[ωB97M-V//ωB97X-D3(BJ)] gaseous SbOBr2, name: dibromooxoantimony: O-centred 2p character of the orbital holding the additional electron in the structurally relaxed anion = 58 %, Br-centred 4p character of the orbital holding the additional electron in the structurally relaxed anion = 22 %, Sb-centred 5s character of the orbital holding the additional electron in the structurally relaxed anion = 10 %, Sb-centred 5p character of the orbital holding the additional electron in the structurally relaxed anion = 8 %, root-mean-square (RMS) radius of the orbital occupied by the extra electron in the geometry-optimized anion = 2.0 angstrom
[ωB97M-V//ωB97X-D3(BJ)] gaseous SeO2(OH), name: hydroxodioxoselenium: O-centred 2p character of the orbital holding the additional electron in the structurally relaxed anion = 74 %, Se-centred 4p character of the orbital holding the additional electron in the structurally relaxed anion = 11 %, Se-centred 4s character of the orbital holding the additional electron in the structurally relaxed anion = 9 %, contribution from outside the free atoms' occupied shells to the extra electron's orbital in the optimised anion = 4 %, root-mean-square (RMS) radius of the orbital occupied by the extra electron in the geometry-optimized anion = 1.7 angstrom
[ωB97M-V//ωB97X-D3(BJ)] gaseous PO2(OH), name: hydroxodioxophosphorus: O-centred 2p character of the orbital holding the additional electron in the structurally relaxed anion = 42 %, P-centred 3s character of the orbital holding the additional electron in the structurally relaxed anion = 22 %, P-centred 3p character of the orbital holding the additional electron in the structurally relaxed anion = 21 %, contribution from outside the free atoms' occupied shells to the extra electron's orbital in the optimised anion = 12 %, root-mean-square (RMS) radius of the orbital occupied by the extra electron in the geometry-optimized anion = 1.7 angstrom
[ωB97M-V//ωB97X-D3(BJ)] gaseous RuO3, name: ruthenium trioxide: O-centred 2p character of the orbital holding the additional electron in the structurally relaxed anion = 52 %, Ru-centred 4d character of the orbital holding the additional electron in the structurally relaxed anion = 46 %, root-mean-square (RMS) radius of the orbital occupied by the extra electron in the geometry-optimized anion = 1.4 angstrom
[ωB97M-V//ωB97X-D3(BJ)] gaseous As(O)H2, name: dihydridooxoarsenic: O-centred 2p character of the orbital holding the additional electron in the structurally relaxed anion = 63 %, As-centred 4p character of the orbital holding the additional electron in the structurally relaxed anion = 16 %, H-centred 1s character of the orbital holding the additional electron in the structurally relaxed anion = 10 %, As-centred 4s character of the orbital holding the additional electron in the structurally relaxed anion = 7 %, root-mean-square (RMS) radius of the orbital occupied by the extra electron in the geometry-optimized anion = 1.7 angstrom
[ωB97M-V//ωB97X-D3(BJ)] gaseous Ge(OH)4, name: tetrahydroxygermane: O-centred 2p character of the orbital holding the additional electron in the structurally relaxed anion = 34 %, Ge-centred 4s character of the orbital holding the additional electron in the structurally relaxed anion = 28 %, Ge-centred 4p character of the orbital holding the additional electron in the structurally relaxed anion = 23 %, H-centred 1s character of the orbital holding the additional electron in the structurally relaxed anion = 4 %, contribution from outside the free atoms' occupied shells to the extra electron's orbital in the optimised anion = 8 %, root-mean-square (RMS) radius of the orbital occupied by the extra electron in the geometry-optimized anion = 1.9 angstrom
[ωB97M-V//ωB97X-D3(BJ)] gaseous BOF2, name: difluorooxoboron: O-centred 2p character of the orbital holding the additional electron in the structurally relaxed anion = 85 %, F-centred 2p character of the orbital holding the additional electron in the structurally relaxed anion = 8 %, B-centred 2p character of the orbital holding the additional electron in the structurally relaxed anion = 5 %, root-mean-square (RMS) radius of the orbital occupied by the extra electron in the geometry-optimized anion = 1.1 angstrom
[ωB97M-V//ωB97X-D3(BJ)] gaseous AsO2Cl, name: chlorodioxoarsenic: O-centred 2p character of the orbital holding the additional electron in the structurally relaxed anion = 47 %, As-centred 4s character of the orbital holding the additional electron in the structurally relaxed anion = 18 %, As-centred 4p character of the orbital holding the additional electron in the structurally relaxed anion = 16 %, Cl-centred 3p character of the orbital holding the additional electron in the structurally relaxed anion = 13 %, contribution from outside the free atoms' occupied shells to the extra electron's orbital in the optimised anion = 5 %, root-mean-square (RMS) radius of the orbital occupied by the extra electron in the geometry-optimized anion = 1.9 angstrom